DFT results

carborundum [No. 8], neutral vacant Si site (site 5 of 5), 30-atom simulation cell; WC (remark: doubtful); electronic density of states near the Fermi level (within about 0.4 eV): 0.084 states/eV per atom
SnGe [No. 164], Ge-site P (next to 1 Ge and 3 Sn), 6.25% P doping; DFT-r2SCAN; electronic density of states near the Fermi level (within about 0.4 eV): 0.162 states/eV per atom
calcium difluoride, (010) surface slab, about 8 Å thick, with chlorine in place of the outermost fluorine; PBE0@PBE; EA: 2.36 eV
rock-salt HfN [Fm-3m], (001) surface, 13.5 Å film; DFT-PBEsol; surface energy γ: 1.73 J/m²
Pb₅S₂Se₃ [No. 12]; DFT-PBE; calculated max. energy gap near E_F: 0.340 eV; calculated energy of the lowest unoccupied state relative to the highest occupied state: 0.340 eV
HfSeTe [No. 156], freestanding sheet, 2 layers thick; MS2; electronic density of states near the Fermi level (within about 0.2 eV): 0.200 states/eV per atom
Al₂GaN₃ [No. 156]; DFT-PBEsol; V/N: 10.8 Å3/atom
hafnium titanate [No. 119], (100) slab, 3.9 Å thick layer; DFT-HSE06; ionization energy: 8.30 eV
AlGaIn₂O₆ [No. 146], neutral vacant Ga site, 40-atom simulation cell; DFT-PBE; average outward displacement of the defect's nearest neighbors: 0.224 angstrom; maximum displacement of a host atom from its unrelaxed position: 0.344 angstrom
CdLiNaSiO₄ [No. 25]; DFT-PBEsol; formation energy per atom: -1.82 eV atom⁻¹
InGaN2 [C2/m]; PET-OMat-S (machine-learned potential); V/N: 11.4 Å3/atom
GaMnNi₂ [No. 139], (100) slab, 7.5 Å thick layer; DFT-PBEsol; electronic density of states near the Fermi level (within about 0.2 eV): 0.753 states/eV per atom; spin polarization near the Fermi level: -8.50 %; highest spin moment of any atom: 3.749 μB
FeCo, (010) surface slab, film thickness ~12 Å, {110}-oriented with respect to the parent cubic axes, W in place of the outermost Fe; DFT-PBEsol; avg. NN distance r_NN: 2.406 angstrom; thickness excluding van der Waals radii: 10.23 angstrom; nearest-neighbour separation between a substitutional atom and the host film: 2.416 angstrom
face-centered cubic platinum, (111) slab, 15.9 Å thick layer; DFT-PBEsol; avg. NN distance r_NN: 2.762 angstrom; slab thickness between the outermost nuclei: 13.55 angstrom; minimum atomic pair distance r_min: 2.759 angstrom
AlGaO₃ [No. 161], (11-20) slab, 4.9 Å thick layer; HSE06@PBE; EA: 4.44 eV
PtIrGe₂ [No. 31], (010) slab, 11.0 Å thick layer; DFT-PBE (remark: doubtful: it includes the strain energy of another functional's geometry); surface energy γ: 1.80 J/m²